Simulation summary

- amorphous SiO2 slab with an areal density of 4.1 OH per nm², etch step (*O)SiF3 + HCl(g) → *OH + SiClF3(g) (HCl breaking the last Si-O back bond; once the site has reacted with 2 HF), site with one Si atom initially bonded to three F (1.56, 1.57, 1.57 Å) and one O (1.60 Å), 1.45 nm² surface cell: rev-vdW-DF2//r²SCAN+rVV10 (remark: not checked against measurements; a better way to the gas may need less; one patch of a glass that a learned potential made; one site of one small amorphous model; the surface is metastable, as it has a lower form) desorption energy of the gaseous product 0.33 eV
- hydroxylated β-Ga2O3(010), with 5.8 terminal OH and 5.8 bridging OH per nm², etch step *Ga + *OH + HF(g) → *Ga-F + H2O(g) (HF turning OH into H2O), cell area 1.37 nm²: RPBE//r²SCAN+rVV10 (remark: not checked against measurements; a better way to the gas may need less) desorption energy of the gaseous product 0.48 eV
- Re(0001) with 3.8×10¹⁴ cm⁻² Cl adsorbed on the terrace, etch step *ReCl3 + *Cl → ReCl4(g) (the Re is an adatom, and takes Cl from the terrace), 1.05 nm² supercell: RPBE//r²SCAN+rVV10 (remark: not checked against measurements; the open-shell product is less sure; the path was followed in a higher electronic state) desorption energy of the gaseous product 2.91 eV
- (2×1)-reconstructed Si(100) carrying one Cl on every dimer atom, etch step (*Ge)SiCl3 + Cl(g) → *Ge• + SiCl4(g) (Cl• breaking the last Si-Ge back bond, from the Si side; once the site has reacted with 2 Cl2; Ge in place of two of the site's Si neighbours), 1.18 nm² supercell: HSE06-D3(BJ)//r²SCAN+rVV10 (remark: not checked against measurements; includes the strain of a crowded layer) desorption energy of the gaseous product 0.42 eV
- β-Si3N4(0001) slab capped with 6.0 NH2/nm² and 6.0 NH/nm², etch step (*N)2(*NH)Si(OH) + HF(g) + H2O(g) → (*N)2SiF(OH)···*NH2 + H2O(g) (HF adding across the Si-N back bond (to *NH), with H2O as the proton's relay), cell area 1.50 nm²: HSE06-D3(BJ)//r²SCAN+rVV10 (remark: not checked against measurements; a better way to the gas may need less) desorption energy of the gaseous product 0.66 eV
- OH-terminated 4H-SiC(0001) (one OH per surface Si atom), etch step (*C)3Si(OH) + HF(g) + H2O(g) → (*C)2SiF(OH) + *CH + H2O(g) (HF breaking the Si-C back bond, with H2O as the proton's relay), cell area 0.98 nm²: RPBE//r²SCAN+rVV10 (remark: not checked against measurements; a better way to the gas may need less; on the hexagonally stacked one of this polytype's two terraces) desorption energy of the gaseous product 0.06 eV
- (001)-oriented tetragonal SrTiO3 with a clean TiO2-terminated surface, etch step *OH + *OH → *O + H2O(g) (H2O forming from OH and a neighbouring OH; once the site has reacted with 2 HF), 1.21 nm² supercell: rev-vdW-DF2//r²SCAN+rVV10 (remark: not checked against measurements) desorption energy of the gaseous product 0.41 eV
- chlorine-terminated Ge(110) surface, reaction P(SiH3)3(g) + Cl* → P(SiH3)2* + SiH3Cl(g) (exchange with a surface group; the two bonds swap partners) at a surface Ge atom, 1.36 nm² supercell: HSE06-D3(BJ)//r²SCAN+rVV10 (remark: not checked against measurements; includes a rearrangement after desorption; includes the strain of a crowded layer) desorption energy of the gaseous product -1.74 eV
- hydroxylated α-Al2O3(0001), with 15.3 bridging OH per nm², reaction O-H* + Ru(EtCp)(dmpd) → O-Ru(EtCp)* + Hdmpd (first ligand exchange; dmpd = 2,4-dimethylpentadienyl), 1.37 nm² cell: RPBE//r²SCAN+rVV10 (remark: not checked against measurements; includes a rearrangement after desorption) desorption energy of the gaseous product -1.81 eV
- clean amorphous HfO2 surface, etch step *Hf + *OH + HBr(g) → *Hf-Br + H2O(g) (HBr turning OH into H2O; once the site has reacted with 1 HBr), 1.19 nm² supercell: RPBE//r²SCAN+rVV10 (remark: not checked against measurements; a better way to the gas may need less; one patch of a glass that a learned potential made) desorption energy of the gaseous product 0.26 eV
- Si0.5Ge0.5(100)-(2×1) with one Cl per dimer atom, etch step (*Si)SiCl3 + Cl(g) → *Si• + SiCl4(g) (Cl• breaking the last Si-Si back bond; once the site has reacted with 2 Cl2), 1.22 nm² supercell: HSE06-D3(BJ)//r²SCAN+rVV10 (remark: not checked against measurements; includes the strain of a crowded layer; one random arrangement of the alloy; other bonds change too) desorption energy of the gaseous product 0.41 eV
- otherwise H-covered GaN(0001), with one Si atom in the nearest like top site that isn't bonded to the site, reaction CH3* + H* → CH4(g) (recombinative desorption) at two neighbouring top atoms (Ga-CH3 and Ga-H), H on three top atoms in four, 1.05 nm² cell: r²SCAN+rVV10 (remark: not checked against measurements; includes a rearrangement after desorption; its electronic state is in doubt) desorption energy of the gaseous product -0.25 eV